Simulation summary

[r²SCAN with spin–orbit coupling] BaOSb2Sr3 [I4mm] (remark: The undoped crystal's own electrons and holes change the coefficient by 10 μV/K or more up to 10¹⁸ per cm³ at 900 K, and the second set's often at heavier doping and lower temperature too. Those values hang on the gap, and on giving electrons and holes the same relaxation time. r2SCAN usually makes a gap too narrow. HSE06 gives these bands a gap of 1.13 eV): thermopower S (undoped, a direction, 600 K) = -118 uV/K, thermopower S (undoped, a direction, 900 K) = -125 uV/K, undoped c-axis Seebeck coefficient at 600 K = -760 uV/K, undoped c-axis Seebeck coefficient at 900 K = -502 uV/K
[r2SCAN] takedaite (calcium orthoborate): conduction band edge slope dE_c/dT at 300 K with fixed lattice parameters = -0.45 meV/K, CBM ZPR (fixed lattice) = -283 meV, phonon-induced CBM shift at T = 300 K in a fixed cell = -354 meV
[r²SCAN+U and PBEsol+U] orthorhombic Ca3Mn2O7 [Cmc21]: C44 = 117 GPa, C55 = 96.0 GPa, C66 = 95.1 GPa
[r²SCAN+U] CaLaCrVO6 [Pc]: magnetic moment = 0.00 Bohr magnetons per atom